Computed values

1. NiPt<sub>2</sub>Co (space group Cm, monoclinic), -1% uniaxial strain along [100]: PBEsol longest Co bond length in the first coordination shell 2.723 Å, avg. transverse strain ε<sub>T</sub> 0.329 %